Task: estimate the transition-state theory on ωB97M-V//r2SCAN+rVV10 result for the reaction Ru(PhEt)(Et-chd·H)* + H2 → RuH(PhEt)(Et-chd·H)* + H* (with that H on an atom that held the fragment) on a-SiO2 with 4.1 OH groups per nm² after chemisorption of Ru(PhEt)(Et-chd) at a surface O-H site to form O-Ru(PhEt)(Et-chd·H)* (in-plane cell area 1.45 nm², pressure of the gas 10 Pa) (remark: not checked against measurements; a lower path may exist; one patch of a glass that a learned potential made; other bonds change too; the precursor's own reaction is doubtful; the saddle may be that of another motion; the slab has a lower form; with estimated vibrations).
Answer: log10(k/s⁻¹) from the adsorbed state at 250 °C 5.5